Calculated properties

When the aqueous cleavage of the Si-N bond of Si(OSiH3)3-NHSiH3 (a cluster model of silicon oxynitride) by water (3 further explicit waters, in pure water, an alternative to the lowest path found, associative path) is calculated with ωB97M-V/C-PCM//B3LYP-D4 (remark: this method missed its lab check; ωB97M-V's Si-N barriers are far below those from measured etch rates), the Gibbs free energy barrier at 25 °C (largest rise from the reactants or any preceding minimum) is 99.4 kJ/mol.

We ran optB88-vdW//rev-vdW-DF2 on the reaction ScI3* + AlCl2* → AlCl2I* + ScI2* on Al/Sc-terminated Al3Sc(111) (remark: the same calculation in rev-vdW-DF2 missed its lab check; the barrier may be too low, as DFT didn't follow the whole path; a lower minimum lies just before the saddle; the top lies below the separated reactants or products) and found that its activation energy Ea (reference: reactants adsorbed separately) is 0.48 eV.